- SnSi3 (Fmm2): DFT (LDA) (remark: doubtful: the gap is so narrow that the bands may be crossed or inverted) theoretical bandgap energy 0.11 eV
- ScOF (R-3m): PET-OMat-S (machine-learned potential) (remark: without LO-TO splitting) ω_max(Γ) 520 cm-1
- SrZrO₃ (P4mm), at a pressure of 3 GPa: PBE0@PBE theoretical bandgap energy 5.98 eV
- HfMoNi (Imma), (001) plane strained biaxially by -0.5%: DFT-PBEsol maximum distance from Mo to its first-shell neighbors 2.572 Å, lattice strain Δd/d0 of the (001) planes 0.570 %
- TaTe4 (P4/mcc), -3.6% biaxial strain in the (001) plane: DFT (r2SCAN) (remark: doubtful) strain energy per atom 27.25 meV per atom
- Cd₄As₂Se (P-6m2): optB88-vdW ΔHf -0.16 eV/atom
- CdSn₃Cu₂O₆ (P4mm), (001) plane strained biaxially by -1.5%: PBE+D3(BJ) lattice strain Δd/d0 of the (001) planes 2.033 %
- ordered Mg₀.₅Zn₀.₅Cl₂ (P2/m): PBE+D3(BJ) ΔHf -1.59 eV/atom
- ordered Si₀.₅Ge₀.₄Sn₀.₁ (R3m): PET-OMAD-S (machine-learned potential) V/N 22.3 Å3/atom
- Pb₃SnTi₂O₉ (P-3m1): PW91 theoretical smallest direct gap 2.564 eV
- perovskite-type LaRh₃B, at a pressure of 4 GPa: DFT (r2SCAN) density of states N(E) averaged over approximately EF ± 0.2 eV 0.672 states/eV per atom, polycrystalline shear modulus in the Voigt-Reuss-Hill approximation 71.53 GPa, Hill-averaged Young's modulus 191.2 GPa, stiffness matrix element C11 335.7 GPa, stiffness matrix element C12 125.3 GPa, stiffness matrix element C44 55.00 GPa
- CdHgTe2 (R3m): B3LYP theoretical smallest direct gap 0.711 eV
- MnCo₇ (P4/mmm), (001) plane strained biaxially by -2.4%: DFT-PBEsol lattice strain Δd/d0 of the (001) planes 2.396 %
- NbPI (P-6m2): rev-vdW-DF2 V/N 25.2 Å3/atom
- RhCo2Ni (Pmm2): DFT-PBEsol density of states N(E) averaged over approximately EF ± 0.2 eV 1.001 states/eV per atom, average electron speed at the Fermi level 2.744 10⁵ m/s, degree of spin polarisation around EF -45.50 %, maximum site-projected spin moment 1.933 μB
- Ga₅AlAs₆ (P3m1): DFT (LDA) hole conductivity effective mass (directional harmonic mean) 0.095 m0
- ordered GeS₀.₅Se₀.₅ (Pmn2₁): rev-vdW-DF2 hole conductivity effective mass (directional harmonic mean) 0.317 m0
- Ni2Cu5 (R-3m): DFT (LDA) ΔHf -0.01 eV/atom
- ordered Sc₀.₅Ga₀.₅N (Fd-3m): WC theoretical bandgap energy 1.32 eV
- PbSiCl6 (P312), +2.25% shear strain between [11-20] and [0001]: DFT (r2SCAN) theoretical bandgap energy 3.83 eV
- MoReSe4 (P-6m2), at 3 GPa: DFT (LDA) density of states N(E) averaged over approximately EF ± 0.2 eV 0.488 states/eV per atom
- TiTaAl₆ (Cmmm), (001) plane strained biaxially by -2%: DFT-PBEsol V/N 15.1 Å3/atom
- GeSiO4 (Cmmm), -1% biaxial strain in the (100) plane: rigid-ion Morse (force field) strain energy per atom 3.244 meV per atom, avg. in-plane stress (+ = tension) -5.944 GPa
- TaPt₇Si₈ (Pm): DFT (r2SCAN) density 12.05 g/cm3, avg. NN distance rNN 2.438 Å, unit-cell parameter a 8.257 Å, b lattice parameter 3.573 Å, unit-cell edge length c 8.307 Å, β (conventional cell) 95.17 °